crystal; symmetry; system; functional; remark; result
periclase (magnesium monoxide); -; Pd dopant on a Mg site, global-minimum configuration found for each charge state; DFT (r2SCAN); "the supercell may bias an open shell's anisotropy; not checked against measurements"; "lowest principal value of the elastic dipole (positive if it expands the crystal) (charge +1, Fermi level at the valence band top) 2.2 eV; middle principal value of the elastic dipole (positive if it expands the crystal) (charge +1, Fermi level at the valence band top) 2.2 eV; highest principal value of the elastic dipole (positive if it expands the crystal) (charge +1, Fermi level at the valence band top) 8.0 eV"
Ga,Ta co-doped antipolar orthorhombic Pbca Hf0.5Zr0.5O2 with 12.5% Ga and 12.5% Ta on the cation sites; -; zero pressure, one Hf12Zr12Ga4Ta4O64 SQS; DFT (r2SCAN); not checked against measurements; "shortest edge of the pseudocubic cell 4.975 Å; middle edge of the pseudocubic cell 5.043 Å; longest edge of the pseudocubic cell 5.196 Å"
c-boron nitride; -; O in an interstitial position; hybrid DFT (HSE06); "a lower state may be missing; the host's gap may be too narrow; this method missed its lab check"; "transition level above valence band (+1/0) 1.38 eV; transition level below conduction band (+1/0) 4.41 eV"
ordered Hf0.5Zr0.5O2; P21; Cr dopant on a Hf site, ordered alloy; DD-RSH-CAM; "less sure for a partly filled d or f shell; a charge may not be stable; this method missed its lab check"; "transition level above valence band (+1/0) 1.58 eV; transition level below conduction band (+1/0) 5.16 eV; transition level above valence band (0/-1) 1.64 eV; transition level below conduction band (0/-1) 5.11 eV"
titanium(III) nitride (TiN); Fm-3m; freestanding (100) thin film (t = 0.64 nm), 3 atomic layers thick, top surface covered by an ordered fluorine overlayer at 5.6 atoms nm⁻², T = 300 K, current ∥ [011]; DFT (r2SCAN); not checked against measurements; "ballistic conductance per width 7.51 G₀/nm; ballistic conductance per cross-sectional area 0.916 ×10¹⁵ S/m²; ratio to the bulk's ballistic conductance per area 0.729; ratio to the bulk's conductivity (at the same constant relaxation time) 0.634; ratio to the clean film's ballistic conductance (along the same crystal direction) 0.777"
the gas-phase dissociative ionization e⁻ + BFI2 → BI2 + F⁺ + 2 e⁻; -; -; B2GP-PLYP-D3(BJ)//ωB97X-D3(BJ); not checked against measurements; thermochemical threshold energy at 0 K 24.20 eV
amorphous HfO2 with 6.7 OH/nm²; -; full inhibitor layer of isopropanol (bound by iPrOH + OH* → C3H7O* + H2O), A = 1.19 nm², θ = 5.0 molecules nm⁻²; optB88-vdW//r²SCAN+rVV10; "r2SCAN+rVV10 missed its lab check on layers' densities and losses; one patch of a glass that a learned potential made; the full layer is unfavourable at 200 °C and 100 Pa"; "mean reaction energy per molecule -0.13 eV; reaction energy of putting back the most weakly held molecule 0.21 eV"
isolated system of one neutral cobalt atom and one neutral copper atom; -; lowest-energy electronic solution found, head-on encounter, energy as ECM; scalar-relativistic CCSD(T); "not checked against measurements; less sure, as one determinant describes the pair poorly"; "distance of closest approach (at 10 eV) 1.427 Å; distance of closest approach (at 100 eV) 0.956 Å; distance of closest approach (at 300 eV) 0.736 Å"
rutile TiO2; -; (111) film strained 25% of the way to the lattice of IrO2, space group C2/m, the ideal rutile cell's axes a ≤ b; DFT (PBEsol); "the same calculation in r2SCAN+rVV10 missed its lab check; its symmetry isn't settled; r2SCAN+rVV10 missed a lab check of how strain shifts anatase's soft mode; undoped rutile TiO2 comes out much too soft"; "soft-mode frequency along a 86 cm-1; soft-mode frequency along b 86 cm-1; soft-mode frequency along c 65 cm-1; soft-mode share of the ionic permittivity along a 0.19; soft-mode share of the ionic permittivity along b 0.19; soft-mode share of the ionic permittivity along c 0.56"
one Li atom on defective free-standing monolayer 1H-MoS2 (a single V_S in the upper face) under 2% biaxial tension; -; binding site reached from above, in-plane periodic sheet, 80 atoms per cell excluding the adatom; r²SCAN+rVV10; -; "highest filled level relative to the vacuum (on the atom's side) -5.24 eV; lowest empty level relative to the vacuum (on the atom's side) -4.64 eV"
amorphous InGaZnO4 (cooled at 270 K/ps); -; O atom (neighbours Ga at 1.84 Å (which has 4 O), Zn at 2.00 Å (4 O), In at 2.11 Å (5 O)), defect-free, quenched sample 1, 1 eV broadening, energy scale calibrated to ZnO's measured peak; LAK with a full core hole on r²SCAN geometries; "such values missed their lab check; a learned potential made the glass"; "onset of the O K-edge absorption (where the cross-section reaches 0.25 Mb) 531.66 eV; centroid of the O K-edge absorption (over 528 to 548 eV) 538.57 eV; peak energy of the O K-edge absorption (1st of 3 peaks) 535.0 eV; peak energy of the O K-edge absorption (2nd of 3 peaks) 537.4 eV; peak energy of the O K-edge absorption (3rd of 3 peaks) 545.0 eV"
SiH2(NMe2)2 adsorbed on bare monoclinic ZrO2(-111); -; adsorbed as the whole molecule, 0.75 per square nanometre; r²SCAN+rVV10; -; "net Bader charge on the adsorbate 0.19 e; vacuum level shift on adsorption -0.45 eV"
polar orthorhombic (Pca21) Hf0.75Zr0.25O2; -; stress-free, one quasi-random Hf24Zr8O64 cell, uniform polarization reversal through the tetragonal structure; r²SCAN+rVV10; -; "mean travel of the anions relative to the cations 0.573 Å; effective charge of an anion over its travel -1.95 e"
OH⁻-induced Si–Si bond breaking in water at a SiH-Si vertex of the H-passivated Si10 cage mimicking Si(111); -; reactants plus 3 explicit H2O, etchant conc. 1 M, direct non-adduct route; ωB97M-V/SMD//B3LYP-D4; this method missed its lab check; "electronic energy of the reactant complex relative to the separated reactants -24.0 kJ/mol; electronic energy of the first transition state relative to the separated reactants (Si-O forms, Si-Si breaks and H transfer) 4.6 kJ/mol; electronic energy of the intermediate relative to the separated reactants (with the bond broken and a new group on the center) -45.8 kJ/mol; electronic energy of the second transition state relative to the separated reactants (H transfer) -1.1 kJ/mol; electronic energy of the product complex relative to the separated reactants -102.4 kJ/mol"
additional O adatom on Ru(0001) already carrying 3.9 O atoms/nm²; -; 1.02 nm² of surface per periodic cell; rev-vdW-DF2; -; "net Bader charge on the adsorbate -0.85 e; work function change on adsorption 0.17 eV; highest harmonic wavenumber of the adsorbate 491 cm-1"
α-Al2O3; R-3c; K on Al's site; r²SCAN with HSE06 band edges; a further charge may be stable; "highest stable charge 0.00 e; lowest stable charge -2 e"
isolated system of one neutral phosphorus atom and one neutral silver atom; -; lowest electronic state found, unrestricted calculation; scalar-relativistic r²SCAN; -; "net number of unpaired spins (0.6 Å apart) 0.00; net number of unpaired spins (0.7 Å apart) 0.00; net number of unpaired spins (0.8 Å apart) 2; net number of unpaired spins (0.9 Å apart) 2; net number of unpaired spins (1 Å apart) 2; net number of unpaired spins (1.1 Å apart) 2"
Re (single atom) / free-standing 1L h-BN with divacancy; -; at the saddle point for penetration through the sheet; r²SCAN+rVV10; -; deformation energy of the sheet 1.77 eV
the gas-phase reaction ZnCl(OH) → Zn(OH) + Cl; -; -; a collision-limit estimate on r²SCAN-D4//PBE0-D3(BJ); not checked against measurements; "log10 of an upper bound on the high-pressure rate constant in s⁻¹ (200 °C) -31.3; log10 of an upper bound on the high-pressure rate constant in s⁻¹ (300 °C) -22.9; log10 of an upper bound on the high-pressure rate constant in s⁻¹ (400 °C) -17.1"
the reaction SiH4* + Cl* → SiH3* + HCl* on Ni/Si-terminated NiSi(111); -; -; rev-vdW-DF2; not checked against measurements; reaction energy (each species adsorbed separately) 0.68 eV
surplus Ru atom in BPSG with three B and two P atoms per 14 Si atoms; -; q = +3, EF = Eg/2 above the VBM, average of the lowest-energy sites of all cells; PBEsol on r²SCAN geometries; "not checked against measurements; the glass is a bond-switching model"; "solution energy (against bulk Ru) 9.45 eV; solution energy (against a free Ru atom) 1.69 eV"
interstitial H in amorphous Ga-Zn oxide (Ga:Zn = 2:1); -; mean over sites; DD-PBE0; "a learned potential made the glass; not checked against measurements; leaves out levels buried in the valence band, so may be too shallow; some of its traps are shallow in r2SCAN, and may ionise in a larger cell"; filled Kohn-Sham defect level relative to the conduction band minimum (charge -1, as a hydroxyl beside two trapped electrons) -2.86 eV
hafnium cobalt phosphide (Hf2CoP); P21/m; relaxed using the r2SCAN functional, b the shortest axis and c the longest; PBEsol + Boltzmann transport with a constant relaxation time; the same calculation in r2SCAN missed its lab check on Hall coefficients for a constant mean free path; ordinary weak-field Hall coefficient at 295 K (negative if electron-like) (averaged over directions) 0.031 ×10⁻¹⁰ m³/C
bare Mo(110); -; "reaction MoO2Cl2 → MoOCl2* + O* at a full inhibitor layer of pivalic acid (bound by tBuCOOH → C5H9O* + O* + ½ H2; 2.6 per nm²), 1.54 nm² cell"; rev-vdW-DF2//r²SCAN+rVV10; "not checked against measurements; the inhibitors move aside, over an unknown barrier"; reaction energy (from the separated reactants to the adsorbed products) -2.11 eV